DFT results

a free-standing (101) film of 8 cation layers cut from polar orthorhombic (Pca21) HfO2, polar axis c, at -1.5% biaxial strain, with 1 × (OH⁻ added on the positive face and H⁺ added on the negative face) per 35 Å² cell; r2SCAN+rVV10 (remark: the same calculation in HSE06 missed its lab check; sensitive to the arrangement of H; the k-mesh can miss a band edge); IP (bulk VBM, P⁺ surface): 6.39 eV; bulk-referenced ionization potential of the negatively polarized surface: 6.27 eV
m-ZrO$_{2}$ ($\bar{1}$11) slab in vacuum (P21/c, 2 cation layers), in-plane cell optimized, areas taken as A$_{0}$ (as cut), no surface passivation; r2SCAN+rVV10 (remark: not checked against measurements; the k-mesh can miss a band edge); average ionization potential of the two surfaces: 7.22 eV; electron affinity referenced to the mean vacuum level of the two surfaces: 2.73 eV; theoretical bandgap energy (counting any surface states): 4.49 eV